Computed values

| Compound | Space group | Method | Bulk modulus B [GPa] |
|---|---|---|---|
| LaSnGe2 | P4/mmm | DFT-r2SCAN | 67 |
| LuAlO3 | P63/mmc | DFT-r2SCAN | 200 |
| Sr3InRhO6 | R-3c | DFT-r2SCAN | 121 |
| Ba3Fe3N5 | P-1 | DFT-r2SCAN | 76 |
| Ti4NbC4 | I4/m | DFT-r2SCAN | 222 |
| Mg3AuAl3Si2 | P-62m | DFT-r2SCAN | 89 |
| HfPt8 | I4/mmm | DFT-r2SCAN | 259 |
| MnNiAs4 | P2/m | DFT-r2SCAN | 82 |
| Y2AlB2 | Cmmm | DFT-r2SCAN | 100 |
| Ta5Ru6Pt | Immm | DFT-r2SCAN | 276 |
| C4H7LiO6 | P21/c | r²SCAN+rVV10 | 21 |
| SrPd2Si | Pmmn | DFT-r2SCAN | 70 |
| VMnRu2 | P4/mmm | DFT-r2SCAN | 240 |
| CeNiP | P6_3/mmc | DFT-r2SCAN | 107 |
| Bi2ScInO6 | R3 | DFT-r2SCAN | 87 |
| C10H12CdN10O12 | P-1 | r²SCAN+rVV10 | 26 |